Simulation summary

[SevenNet-0 (machine-learned potential)] trigonal AgNiSb2 [P-3m1, #164]: shear modulus (Hill average) = 19.27 GPa, Young's modulus (Hill average) = 53.74 GPa, elastic constant C11 = 117.7 GPa, elastic constant C12 = 76.56 GPa, elastic constant C13 = 67.15 GPa, elastic constant C33 = 109.3 GPa
[HSE12s] W6PtAl [Pm-3]: volume = 15.3 Å³/atom